Within r²SCAN, LiBe2AlS4 (I-4) is found to have a calculated band gap of 3.59 eV. MoAsTe2 (P-3m1) was studied in r²SCAN, where its density-of-states mass of the electrons equals 4.70 mₑ, its electron mass in the lightest direction equals 0.71 mₑ, its electron mass in the heaviest direction equals 2.00 mₑ, its electrons' distance to the next band at their edge equals 0.38 eV, its density-of-states mass of the holes equals 2.38 mₑ and its hole mass in the lightest direction equals 1.45 mₑ. scheelite-type silver pertechnetate (I41/a) was studied in r²SCAN+rVV10, where its formation energy equals -1.25 eV/atom. Within PBEsol, quasi-harmonic to first order, rock-salt ZrB (Fm-3m) is found to have a mean linear thermal expansion at 300 K by PBEsol of 5.8 10⁻⁶/K, a mean linear thermal expansion from 300 to 1000 K by PBEsol of 6.8 10⁻⁶/K, a mean Grüneisen parameter at 300 K by PBEsol of 1.21 and a thermal pressure coefficient at 300 K by PBEsol of 2.88 MPa/K.